Calculated properties

We ran PET-OMAD-S (machine-learned potential) on AlIn (space group No. 38) and found that its energy relative to the Pmma ordering is 11.49 meV atom⁻¹.